the gas-phase dissociative electron attachment e⁻ + GeBr2I → GeBr2 + I⁻
functional: CCSD(T)//ωB97X-D3(BJ)
remark: not checked against measurements
thermodynamic energy threshold E_thr at 0 K: -2.13 eV

gas-phase dissociative ionization e⁻ + CrO2Me2 → Cr(O)Me2⁺ + O + 2 e⁻
functional: r²SCAN-D4//ωB97X-D3(BJ)
remark: not checked against measurements; the double hybrid and the other functionals disagree
thermodynamic energy threshold E_thr at 0 K: 13.99 eV